DFT (PBEsol) gives rhombohedral Al4C3 ([1-100] axis strained by -1.5%, remaining dimensions unchanged) a strain-induced change in total energy of 2.866 meV/atom and a uniaxial tensile stress (negative in compression) of -5.150 GPa.
DFT (PBEsol) predicts that InAl3P2Sb2 [Cm] ((001) biaxial strain, ε_∥ = +2%, ε_⊥ = 0) has a strain-induced change in total energy of 9.087 meV/atom and a mean in-plane stress σ_∥ (positive = tensile) of 2.729 GPa.
r²SCAN+D4 predicts that zinc-blende ZnS [F-43m] ([001] axis strained by +2%, remaining dimensions unchanged) has a strain-induced change in total energy of 2.608 meV/atom and a uniaxial tensile stress (negative in compression) of 2.143 GPa.
rigid-ion Morse (force field) predicts that CaO [P6_3/mmc] (ε_biax = +0.75% in the (0001) plane) has a strain-induced change in total energy of 1.134 meV/atom and a mean in-plane stress σ_∥ (positive = tensile) of 1.742 GPa.
r²SCAN+D3(BJ) predicts that Mg2Zn2S3Te [Amm2] ([010] axis strained by -3.6%, remaining dimensions unchanged) has a strain-induced change in total energy of 10.16 meV/atom and a uniaxial tensile stress (negative in compression) of -4.014 GPa.
DFT-LDA gives YAlF6 [Fm-3m] (-3% biaxial strain in the (001) plane) a strain-induced change in total energy of 27.15 meV/atom and a mean in-plane stress σ_∥ (positive = tensile) of -10.39 GPa.
DFT (PBEsol) gives zinc-blende InSb (ε_biax = +3% in the (111) plane) a strain-induced change in total energy of 15.99 meV/atom and a mean in-plane stress σ_∥ (positive = tensile) of 2.385 GPa.
r²SCAN+rVV10 predicts that K2LiScI2Br4 [I4/m] (ε_biax = -1.5% in the (110) plane) has a strain-induced change in total energy of 1.831 meV/atom and a mean in-plane stress σ_∥ (positive = tensile) of -0.648 GPa.
r²SCAN+D3(BJ) predicts that PtS2 [P63mc] (+1.6% biaxial strain in the (0001) plane, other dimensions held) has a strain-induced change in total energy of 7.448 meV/atom and a mean in-plane stress σ_∥ (positive = tensile) of 3.862 GPa.
rev-vdW-DF2 predicts that BaAsF [Cmcm] ((001) biaxial strain, ε_∥ = +2%, ε_⊥ = 0) has a strain-induced change in total energy of 6.166 meV/atom and a mean in-plane stress σ_∥ (positive = tensile) of 1.916 GPa.
MS-B86bl gives Ga5AlN6 [Cmmm] (+2% biaxial strain in the (001) plane, other dimensions held) a strain-induced change in total energy of 11.63 meV/atom and a mean in-plane stress σ_∥ (positive = tensile) of 9.014 GPa.
DFT (PBEsol) predicts that Ga2AlNP2 [I-4m2] (ε_biax = -3.6% in the (001) plane) has a strain-induced change in total energy of 23.96 meV/atom and a mean in-plane stress σ_∥ (positive = tensile) of -6.375 GPa.
PET-OMat-S (machine-learned potential) gives SrGaB2O6 [R-3] (ε_biax = -1% in the (0001) plane) a strain-induced change in total energy of 1.599 meV/atom and a mean in-plane stress σ_∥ (positive = tensile) of -2.195 GPa.
AM05 gives Al4NP2Sb [P-4m2] (+1.6% biaxial strain in the (110) plane) a strain-induced change in total energy of 4.122 meV/atom and a mean in-plane stress σ_∥ (positive = tensile) of 2.164 GPa.
DFT (PBEsol) gives MgCdZnO3 [P-3m1] (uniaxial strain ∥ [0001]: -3%) a strain-induced change in total energy of 6.578 meV/atom and a uniaxial tensile stress (negative in compression) of -6.470 GPa.
DFT (PBEsol) predicts that SrMg2As2 [P-3m1] ([0001] axis strained by +4.5%, remaining dimensions unchanged) has a strain-induced change in total energy of 13.07 meV/atom and a uniaxial tensile stress (negative in compression) of 3.718 GPa.
PET-OMat-S (machine-learned potential) predicts that elpasolite K2LiAlH6 (ε_biax = -0.8% in the (001) plane) has a strain-induced change in total energy of 0.204 meV/atom and a mean in-plane stress σ_∥ (positive = tensile) of -0.376 GPa.
SevenNet-0 (machine-learned potential) gives La3SnO [Pm-3m] (ε_biax = -0.8% in the (001) plane) a strain-induced change in total energy of 0.900 meV/atom and a mean in-plane stress σ_∥ (positive = tensile) of -0.697 GPa.
DFT (PBEsol) gives Ca3CdO4 [Pmmm] (ε_biax = -1.5% in the (001) plane) a strain-induced change in total energy of 4.655 meV/atom and a mean in-plane stress σ_∥ (positive = tensile) of -3.783 GPa.
GFN1-xTB (tight binding) predicts that B2NP [I-42d] (uniaxial strain ∥ [100]: +2%) has a strain-induced change in total energy of 4.302 meV/atom and a uniaxial tensile stress (negative in compression) of 7.971 GPa.
MACE-MPA-0+D3(BJ) (machine-learned potential) predicts that TiNBr [R-3m] (uniaxial strain ∥ [11-20]: -3%) has a strain-induced change in total energy of 4.957 meV/atom and a uniaxial tensile stress (negative in compression) of -3.244 GPa.
r2SCAN meta-GGA predicts that Rb2PdAsP [P2_1/m] (ε_biax = +2.4% in the (001) plane) has a strain-induced change in total energy of 2.696 meV/atom and a mean in-plane stress σ_∥ (positive = tensile) of 0.568 GPa.
DFT (PBEsol) predicts that corundum-type In2S3 (ε_biax = +1% in the (10-10) plane) has a strain-induced change in total energy of 1.492 meV/atom and a mean in-plane stress σ_∥ (positive = tensile) of 1.088 GPa.
PET-MAD-S 1.6 (machine-learned potential) gives InGa5P3Sb3 [P3m1] (ε_biax = -2% in the (11-20) plane) a strain-induced change in total energy of 7.960 meV/atom and a mean in-plane stress σ_∥ (positive = tensile) of -2.550 GPa.